Simulation summary

Formula; Space group; System; Method; Remark; Result
C2Co3O10Se2; C2/m, no. 12; Ni substituting for Co (Ni(Co)) (site 1 of 2), 1 out of 6; evGW0@r²SCAN; -; "calculated widest band gap in the vicinity of the Fermi level 3.447 eV; calculated gap between the highest occupied and lowest unoccupied levels 3.447 eV"
AlCuMg3PdY3; P3, no. 143; neutral Al-on-Mg antisite (Al(Mg)), supercell size: 27 atoms, reference: pure elements; HSE; doubtful: it includes the strain energy of another functional's geometry; E_form -0.74 eV
Mo2NbW; F-43m, no. 216; Zr substituting for W (Zr(W)), 1 out of 8; r²SCAN; -; near-Fermi-level density of states (DOS, window half-width ≈ 0.4 eV) 0.525 states/eV per atom
Ti2TaMo3; P4mm; -; PET-OMAD-S (machine-learned potential); -; bulk modulus K 172 GPa
HgPb5Te6; C2/m, no. 12; (010) face, film 13.5 angstroms in thickness; HISS; -; calculated minimum direct band gap 1.530 eV
LaRh2Zn5; Immm; -; HISS; -; near-Fermi-level density of states (DOS, window half-width ≈ 0.4 eV) 0.364 states/eV per atom
BiPSc2; R-3m, no. 166; Hf substituting for Sc (Hf(Sc)), 1 out of 14; r²SCAN-L; doubtful: it includes the strain energy of another functional's geometry; substitution energy 0.82 eV
ZrPd14In; P4/mmm; neutral Pd vacancy (site 1 of 5), 32-atom cell; HSE; -; near-Fermi-level density of states (DOS, window half-width ≈ 0.4 eV) 0.701 states/eV per atom